First-principles data

- SnTe2 (P-6m2, #187): r2SCAN-L calculated band gap 0.0 eV
- CeAu4ZnGa (P42/mmc): OFR2 density of electronic states g(E) within roughly 0.4 eV on either side of the Fermi level 0.972 states/eV per atom, near-EF spin polarization 54.24 %, largest local magnetic moment (spin contribution) 0.754 μ_B